DFT results

DFT (r2SCAN) gives InPdLa (#189) a total magnetic moment per atom of 0.0 μB/atom.
r2SCAN+rVV10 gives rock-salt ZrS (Fm-3m) a total magnetic moment per atom of 0.0 μB/atom.
r2SCAN+rVV10 gives CaCs2Br4 (#139) a total magnetic moment per atom of 0.0 μB/atom.
DFT (r2SCAN) gives Er2CuP2 (P63/mmc) (remark: 4f moments left out) a total magnetic moment per atom of 0.0 μB/atom.
r2SCAN+rVV10 predicts that silver orthothiophosphate (Ag3PS4) (#31) has a total magnetic moment per atom of 0.0 μB/atom.
DFT (r2SCAN) gives PtLa2CaGe2 (#62) a total magnetic moment per atom of 0.0 μB/atom.
DFT (r2SCAN) gives RbKAl2Ge2 (P4mm) a total magnetic moment per atom of 0.0 μB/atom.
DFT (r2SCAN) predicts that AgNi2Mg3Ac3 (#189) has a total magnetic moment per atom of 0.0 μB/atom.